At the r2SCAN+rVV10 level, Ba2CuF2Sb (R3m) shows a crystallographic density Dx of 5.66 g/cc, an energy relative to competing phases of 77 meV per atom and a cohesive energy (E_coh) of 4.64 eV per atom.
As measured, GaF3 (R-3c) has a density of 4.47 g/cm³ (298 K). At the r2SCAN+U level, rhombohedral gallium trifluoride shows a crystallographic density Dx of 4.56 g/cc.
According to DFT-PBE, Au4Hg2Na (R-3m) has a crystallographic density Dx of 12.92 g/cc, an energy relative to competing phases of 46 meV per atom, a cohesive energy (E_coh) of 2.07 eV per atom and a total density of states (TDOS) at EF of 0.27 per eV per atom.
At the DFT (r2SCAN) level, TaPt3 (P21/m) shows a crystallographic density Dx of 20.40 g/cc, an energy relative to competing phases of -91 meV per atom, a cohesive energy (E_coh) of 7.02 eV per atom and a total density of states (TDOS) at EF of 0.32 per eV per atom.